Simulation summary

K3Cl2Br (P-6m2), P-6m2 order with 19% unlike pairs
functional: PBEsol
remark: doubtful: it includes the strain energy of another functional's geometry
energy relative to the P-6m2 order with 38% unlike pairs: -1.426 meV/atom